Computed values

We ran HSE06-D3(BJ)//r²SCAN+rVV10 on the reaction O-SiH2(OH)* + H2O → O-SiH(OH)2* + H2 (co-reactant's ligand exchange; following O-H* + SiH2(NEt2)2 → O-SiH2(NEt2)* + HNEt2 and then O-SiH2(NEt2)* + H2O → O-SiH2(OH)* + HNEt2; the grafted Si is bonded to one O of the surface) on α-cristobalite SiO2(101) with 4.9 single silanols per nm² (1.63 nm² cell) (remark: not checked against measurements) and found that its adsorption energy before reaction (negative if bound) is -0.76 eV, its reaction energy (from the separated reactants to the separated products) is -1.14 eV, its reaction energy (from the separated reactants to the adsorbed products, before desorption) is -1.22 eV and its desorption energy of the gaseous product is 0.08 eV.

When the reaction Si2Cl6(g) → SiCl3* + SiCl3* (dissociative adsorption) at the two atoms of one dimer (bare Ge and bare Ge) on H/Ge(001)-(2×1), H-covered everywhere but the reaction site (lateral cell area of 2.56 nm²) is calculated with RPBE//r²SCAN+rVV10 (remark: not checked against measurements), the adsorption energy before reaction (negative if bound) is 0.67 eV.

When the etch step (*Ge)(*Si)(*SiCl)SiCl + Cl2(g) → (*Si)(*SiCl)SiCl2 + *GeCl (Cl2 breaking the Si-Ge back bond; Ge in place of one of the site's Si neighbours) on Cl-terminated Si(100)-(2×1) (one Cl per dimer atom) (1.18 nm² slab model) is calculated with HSE06-D3(BJ)//r²SCAN+rVV10 (remark: not checked against measurements), the adsorption energy before reaction (negative if bound) is -0.19 eV and the reaction energy (from the separated reactants to the product) is -1.23 eV.

We ran HSE06-D3(BJ)//r²SCAN+rVV10 on the etch step (*N)SiF3 + HCl(g) → *NH + SiClF3(g) (HCl breaking the last Si-N back bond; once the site has reacted with 2 HF) on (0001)-oriented β-Si3N4 capped with F and NH at respective areal densities of 6.0 and 6.0 per nm² (1.50 nm² slab model) (remark: not checked against measurements) and found that its adsorption energy before reaction (negative if bound) is -0.30 eV, its reaction energy (from the separated reactants to the separated products) is -0.24 eV, its reaction energy (from the separated reactants to the adsorbed products, before desorption) is -0.59 eV and its desorption energy of the gaseous product is 0.34 eV.

We ran RPBE//r²SCAN+rVV10 on the ligand transfer F* + GaCl3 → Cl* + GaFCl2, which hands Cl to a top Hf atom (originally bonded to 6 F) on HfF4 (100) surface (A = 1.52 nm² per surface cell) (remark: not checked against measurements) and found that its adsorption energy before reaction (negative if bound) is 0.05 eV, its reaction energy (from the separated reactants to the separated products) is 0.69 eV, its reaction energy (from the separated reactants to the adsorbed products, before desorption) is 0.50 eV and its desorption energy of the gaseous product is 0.19 eV.

We ran ωB97M-V//r²SCAN+rVV10 on the ligand transfer F* + GeCl4 → Cl* + GeFCl3, which hands Cl to a top Al atom (originally bonded to 2 O and 2 F) on fluorinated α-Al2O3(0001), with 10.2 F per nm² (1.37 nm² cell) (remark: not checked against measurements; the starting site has a lower form) and found that its adsorption energy before reaction (negative if bound) is -0.47 eV, its reaction energy (from the separated reactants to the separated products) is 0.27 eV, its reaction energy (from the separated reactants to the adsorbed products, before desorption) is -0.47 eV and its desorption energy of the gaseous product is 0.74 eV.

When the reaction InCH3(g) + H* → InH(CH3)* (insertion in a surface bond) at a surface Al atom on H-covered AlN(0001) (H on three top atoms in four, 1.00 nm² cell) is calculated with ωB97M-V//r²SCAN+rVV10 (remark: not checked against measurements), the adsorption energy before reaction (negative if bound) is -2.62 eV.

When the ligand transfer F* + PCl3 → Cl* + PFCl2, which hands Cl to a top Hf atom (originally bonded to 5 F and 3 O) on F-covered monoclinic HfO2(-111), 18.3 F atoms/nm² (A = 1.31 nm² per surface cell) is calculated with HSE06-D3(BJ)//r²SCAN+rVV10 (remark: not checked against measurements; the starting site has a lower form; the surface is metastable, as it has a lower form), the adsorption energy before reaction (negative if bound) is -0.67 eV, the reaction energy (from the separated reactants to the adsorbed products, before desorption) is 0.07 eV and the reaction energy (from the separated reactants to the separated products, in the surface's lowest form found) is 0.05 eV.

We ran HSE06-D3(BJ)//r²SCAN+rVV10 on the etch step (*Ge)(*Si)(*SiH)Ge(OH) + H2O(g) → (*Ge)(*Si)Ge(OH)2 + *SiH2 (H2O breaking the Ge-Si dimer bond) on H/Si0.5Ge0.5(100)-(2×1) at a coverage of one H on each dimer atom (at the Ge initially bonded to O (1.81 Å), Si (2.40 Å), Si (2.48 Å) and Ge (2.45 Å), breaking its 2.48 Å bond, 1.22 nm² cell) (remark: not checked against measurements; one random arrangement of the alloy) and found that its adsorption energy before reaction (negative if bound) is -0.46 eV and its reaction energy (from the separated reactants to the product) is -0.26 eV.